Simulation summary

crystal  case  method  remark  Zr 3d5/2 core-level binding energy (CLBE, from the surface's pre-adsorption vacuum level, aligned to one measured peak) [eV]
bare (-111) surface of monoclinic ZrO2  surface Zr atom (bonded to 6 O, and to F of the adsorbate; 1.1 Å below the adsorbate-free surface's top heavy atom; one of 2 alike) beside intact adsorbed hexafluorobutadiene, surface coverage 0.75 nm⁻²  r2SCAN ΔSCF on r2SCAN+rVV10 geometries  its lab check passed, but had no case like this; its calibration, in a metal, may not carry over; at best metastable, as a reacted form is lower; less sure for a transition metal in a compound  186.87